Computed values

We ran DFT (r2SCAN) on CaPd2Zn3 (P6/mmm) and found that its mean atoms-in-molecules (AIM) basin volume for Ca is 14.0 Å3, its mean atoms-in-molecules (AIM) basin volume for Pd is 20.5 Å3 and its mean atoms-in-molecules (AIM) basin volume for Zn is 16.2 Å3.

When Ti6AuAl5 (P2/m) is calculated with DFT (r2SCAN), the mean atoms-in-molecules (AIM) basin volume for Ti is 12.5 Å3, the mean atoms-in-molecules (AIM) basin volume for Au is 27.7 Å3 and the mean atoms-in-molecules (AIM) basin volume for Al is 18.4 Å3.